First-principles data

Crystal  System  Method  Remark  Result
Co + Ag system (two neutral atoms in free space)  lowest electronic state found, classical scattering by the repulsive part of the potential, by centre-of-mass energy  scalar-relativistic PBE0  not checked against measurements  momentum-transfer cross section (at 100 eV) 4.13 Å²; momentum-transfer cross section (at 300 eV) 2.55 Å²; momentum-transfer cross section (at 1000 eV) 1.40 Å²; momentum-transfer cross section (at 3000 eV) 0.765 Å²
Na + Te system (two neutral atoms in free space)  lowest electronic state found, classical scattering by the repulsive part of the potential, by centre-of-mass energy  scalar-relativistic MP2  not checked against measurements; the basis may hold a barely bound electron too tightly  momentum-transfer cross section (at 3000 eV) 0.515 Å²
Ta + Tl system (two neutral atoms in free space)  lowest electronic state found, classical scattering by the repulsive part of the potential, by centre-of-mass energy  scalar-relativistic r2SCAN  not checked against measurements  momentum-transfer cross section (at 100 eV) 5.84 Å²; momentum-transfer cross section (at 300 eV) 3.81 Å²; momentum-transfer cross section (at 1000 eV) 2.26 Å²; momentum-transfer cross section (at 3000 eV) 1.32 Å²
Cr + Zr system (two neutral atoms in free space)  lowest electronic state found, classical scattering by the repulsive part of the potential, by centre-of-mass energy  scalar-relativistic CCSD(T)  not checked against measurements; less sure, as one determinant describes the pair poorly  momentum-transfer cross section (at 100 eV) 3.61 Å²; momentum-transfer cross section (at 300 eV) 2.35 Å²; momentum-transfer cross section (at 1000 eV) 1.33 Å²; momentum-transfer cross section (at 3000 eV) 0.673 Å²
an isolated pair of neutral K and Se atoms  lowest electronic state found, classical scattering by the repulsive part of the potential, by centre-of-mass energy  scalar-relativistic MP2  not checked against measurements  momentum-transfer cross section (at 100 eV) 4.02 Å²; momentum-transfer cross section (at 300 eV) 2.36 Å²; momentum-transfer cross section (at 1000 eV) 1.14 Å²
an isolated pair of neutral Ag and Sb atoms  lowest electronic state found, classical scattering by the repulsive part of the potential, by centre-of-mass energy  scalar-relativistic LDA  not checked against measurements  momentum-transfer cross section (at 100 eV) 5.33 Å²; momentum-transfer cross section (at 300 eV) 3.52 Å²; momentum-transfer cross section (at 1000 eV) 1.97 Å²; momentum-transfer cross section (at 3000 eV) 1.08 Å²
Li + Hf system (two neutral atoms in free space)  lowest electronic state found, classical scattering by the repulsive part of the potential, by centre-of-mass energy  scalar-relativistic PBE0  not checked against measurements  momentum-transfer cross section (at 100 eV) 2.13 Å²; momentum-transfer cross section (at 300 eV) 1.13 Å²; momentum-transfer cross section (at 1000 eV) 0.507 Å²; momentum-transfer cross section (at 3000 eV) 0.215 Å²
an isolated pair of neutral I and Pt atoms  lowest electronic state found, classical scattering by the repulsive part of the potential, by centre-of-mass energy  scalar-relativistic ωB97M-V  not checked against measurements  momentum-transfer cross section (at 100 eV) 5.73 Å²; momentum-transfer cross section (at 300 eV) 3.85 Å²; momentum-transfer cross section (at 1000 eV) 2.24 Å²; momentum-transfer cross section (at 3000 eV) 1.26 Å²
S + Ni system (two neutral atoms in free space)  lowest electronic state found, classical scattering by the repulsive part of the potential, by centre-of-mass energy  scalar-relativistic CCSD(T)  not checked against measurements; less sure, as one determinant describes the pair poorly  momentum-transfer cross section (at 300 eV) 1.75 Å²; momentum-transfer cross section (at 1000 eV) 0.921 Å²; momentum-transfer cross section (at 3000 eV) 0.434 Å²
Ti + Au system (two neutral atoms in free space)  lowest electronic state found, classical scattering by the repulsive part of the potential, by centre-of-mass energy  scalar-relativistic MP2  not checked against measurements  momentum-transfer cross section (at 100 eV) 4.32 Å²
an isolated pair of neutral Al and Fe atoms  lowest electronic state found, classical scattering by the repulsive part of the potential, by centre-of-mass energy  scalar-relativistic ωB97M-V  not checked against measurements  momentum-transfer cross section (at 100 eV) 2.88 Å²; momentum-transfer cross section (at 300 eV) 1.70 Å²; momentum-transfer cross section (at 1000 eV) 0.799 Å²; momentum-transfer cross section (at 3000 eV) 0.365 Å²
an isolated pair of neutral Na and Rh atoms  lowest electronic state found, classical scattering by the repulsive part of the potential, by centre-of-mass energy  scalar-relativistic ωB97M-V  not checked against measurements  momentum-transfer cross section (at 100 eV) 3.34 Å²; momentum-transfer cross section (at 300 eV) 1.98 Å²; momentum-transfer cross section (at 1000 eV) 0.983 Å²; momentum-transfer cross section (at 3000 eV) 0.466 Å²
H + Hg system (two neutral atoms in free space)  lowest electronic state found, classical scattering by the repulsive part of the potential, by centre-of-mass energy  scalar-relativistic MP2  not checked against measurements  momentum-transfer cross section (at 100 eV) 1.22 Å²; momentum-transfer cross section (at 300 eV) 0.612 Å²; momentum-transfer cross section (at 1000 eV) 0.239 Å²; momentum-transfer cross section (at 3000 eV) 0.0877 Å²
K + Zn system (two neutral atoms in free space)  lowest electronic state found, classical scattering by the repulsive part of the potential, by centre-of-mass energy  scalar-relativistic r2SCAN  not checked against measurements  momentum-transfer cross section (at 100 eV) 3.44 Å²; momentum-transfer cross section (at 300 eV) 1.97 Å²; momentum-transfer cross section (at 1000 eV) 1.02 Å²; momentum-transfer cross section (at 3000 eV) 0.504 Å²
Br + Sb system (two neutral atoms in free space)  lowest electronic state found, classical scattering by the repulsive part of the potential, by centre-of-mass energy  scalar-relativistic Hartree-Fock  not checked against measurements  momentum-transfer cross section (at 100 eV) 5.20 Å²; momentum-transfer cross section (at 300 eV) 3.21 Å²; momentum-transfer cross section (at 1000 eV) 1.78 Å²; momentum-transfer cross section (at 3000 eV) 0.926 Å²
an isolated pair of neutral Kr and Pd atoms  lowest electronic state found, classical scattering by the repulsive part of the potential, by centre-of-mass energy  scalar-relativistic MP2  not checked against measurements  momentum-transfer cross section (at 100 eV) 4.61 Å²; momentum-transfer cross section (at 300 eV) 3.00 Å²; momentum-transfer cross section (at 1000 eV) 1.69 Å²; momentum-transfer cross section (at 3000 eV) 0.881 Å²
Na + Sc system (two neutral atoms in free space)  lowest electronic state found, classical scattering by the repulsive part of the potential, by centre-of-mass energy  scalar-relativistic PBE0  not checked against measurements  momentum-transfer cross section (at 100 eV) 2.91 Å²; momentum-transfer cross section (at 300 eV) 1.49 Å²; momentum-transfer cross section (at 1000 eV) 0.689 Å²; momentum-transfer cross section (at 3000 eV) 0.292 Å²
an isolated pair of neutral Mg and Tc atoms  lowest electronic state found, classical scattering by the repulsive part of the potential, by centre-of-mass energy  scalar-relativistic CCSD(T)  not checked against measurements; less sure, as one determinant describes the pair poorly  momentum-transfer cross section (at 100 eV) 3.61 Å²; momentum-transfer cross section (at 300 eV) 2.09 Å²; momentum-transfer cross section (at 1000 eV) 1.01 Å²; momentum-transfer cross section (at 3000 eV) 0.481 Å²
Ti + Re system (two neutral atoms in free space)  lowest electronic state found, classical scattering by the repulsive part of the potential, by centre-of-mass energy  scalar-relativistic LDA  not checked against measurements  momentum-transfer cross section (at 100 eV) 3.82 Å²; momentum-transfer cross section (at 300 eV) 2.56 Å²; momentum-transfer cross section (at 1000 eV) 1.49 Å²; momentum-transfer cross section (at 3000 eV) 0.803 Å²
Mg + Y system (two neutral atoms in free space)  lowest electronic state found, classical scattering by the repulsive part of the potential, by centre-of-mass energy  scalar-relativistic LDA  not checked against measurements  momentum-transfer cross section (at 100 eV) 3.73 Å²; momentum-transfer cross section (at 300 eV) 2.02 Å²; momentum-transfer cross section (at 1000 eV) 0.984 Å²; momentum-transfer cross section (at 3000 eV) 0.454 Å²
Mn + Sr system (two neutral atoms in free space)  lowest electronic state found, classical scattering by the repulsive part of the potential, by centre-of-mass energy  scalar-relativistic r2SCAN  not checked against measurements  momentum-transfer cross section (at 100 eV) 3.79 Å²; momentum-transfer cross section (at 300 eV) 2.39 Å²; momentum-transfer cross section (at 1000 eV) 1.32 Å²; momentum-transfer cross section (at 3000 eV) 0.663 Å²
Ga + W system (two neutral atoms in free space)  lowest electronic state found, classical scattering by the repulsive part of the potential, by centre-of-mass energy  scalar-relativistic LDA  not checked against measurements  momentum-transfer cross section (at 100 eV) 4.43 Å²; momentum-transfer cross section (at 300 eV) 2.86 Å²; momentum-transfer cross section (at 1000 eV) 1.63 Å²; momentum-transfer cross section (at 3000 eV) 0.923 Å²
Sc + Zr system (two neutral atoms in free space)  lowest electronic state found, classical scattering by the repulsive part of the potential, by centre-of-mass energy  scalar-relativistic CCSD(T)  not checked against measurements  momentum-transfer cross section (at 100 eV) 4.06 Å²; momentum-transfer cross section (at 300 eV) 2.48 Å²; momentum-transfer cross section (at 1000 eV) 1.30 Å²
an isolated pair of neutral He and Be atoms  lowest electronic state found, classical scattering by the repulsive part of the potential, by centre-of-mass energy  scalar-relativistic MP2  not checked against measurements  momentum-transfer cross section (at 100 eV) 0.546 Å²; momentum-transfer cross section (at 300 eV) 0.188 Å²; momentum-transfer cross section (at 1000 eV) 0.0422 Å²